| formula | case | method | remark | transition-state C–H bond length for the bond being broken [Å] | imaginary frequency of the transition state (magnitude, rigid slab) [cm-1] | net adsorbate charge at the transition state from Bader analysis [e] | change in forward activation energy on including zero-point energy [eV] |
|---|---|---|---|---|---|---|---|
| step CHC* → C2* + H* on Si-precovered CsCl-type RuSi(110) (Ru/Si termination, 14.4 Si nm⁻²) | 0.97 nm² of surface per periodic cell | rev-vdW-DF2 | the barrier may be too high, as the path starts above the reactants' lowest state; the surface itself rearranges | 1.79 | 631 | -2.32 | -0.19 |
| reaction Ir(C2H4)2(acac)* → Ir(CH3C(O)CC(CH3)O)(C2H4)2* + H* on Ir(111) precovered with 2.5 acac per nm² | 1.61 nm² cell, acac: acetylacetonate | rev-vdW-DF2 | the barrier may be far too high, as the path may not begin at the reactant's lowest pose | 1.38 | 309 | -0.62 | -0.13 |